Formula & Symmetry & Functional & Bulk elastic modulus [GPa] & experimental value \\
\hline
W$_3$Ge$_2$Si$_4$ & C2/m & MACE-MPA-0 (machine-learned potential) & 259 & - \\
Zn$_3$CdO$_4$ & Pm$\bar{3}$m & optB88-vdW & 169 & - \\
Sc$_5$InN$_6$ & C2/m & PBE & 192 & - \\
LuSi$_2$NbO$_8$ & I$\bar{4}$m2 & PBE & 196 & - \\
Sc$_3$Al$_2$N$_5$ & C2/m & SevenNet-0 (machine-learned potential) & 248 & - \\
L12 Ag$_3$Au & - & PBE & 97 & - \\
LuCoMnSi$_2$ & I$\bar{4}$m2 & PET-OMat-S (machine-learned potential) & 130 & - \\
Au$_2$Ag$_7$InSn$_2$ & Amm2 & PET-MAD-S 1.6 (machine-learned potential) & 77 & - \\
Sn3SiC4 & P-43m & PBEsol & 154 & - \\
NiZnInSb & P3m1 & SevenNet-0 (machine-learned potential) & 68 & - \\
Al$_3$InSb$_3$N & R3m & MACE-MPA-0 (machine-learned potential) & 63 & - \\
tetragonal SrTiO$_3$ & I4/mcm & LDA & 198 & SrTiO3 (Pm-3m): bulk modulus = 179 GPa \\